DFT results

Within rev-vdW-DF2, SiCH3/Mo5Si3(110) (Si-terminated) is found to have a d_min(Si–Mo), adsorbate Si to surface Mo of 2.43 Å, a d_min(Si_ads-Si_surf) of 2.55 Å, a d(C–H) in the adsorbate of 1.10 Å and a d(C–Si) in the adsorbate of 1.88 Å. SiH3 adsorbed on (112)-oriented, Si-terminated tetragonal MoSi2 after prior adsorption of 5.6 I atoms/nm² (simulation cell of 1.24 nm² in the surface plane) was studied in rev-vdW-DF2 (remark: the surface itself rearranges; the search may have missed a lower arrangement of the layer), where its d_min(Si–Mo), adsorbate Si to surface Mo equals 2.52 Å, its d_min(Si_ads-Si_surf) equals 2.83 Å, its d_min(H–Si), adsorbate H to surface Si equals 1.64 Å and its maximum Si–H bond distance in the adsorbate equals 1.66 Å.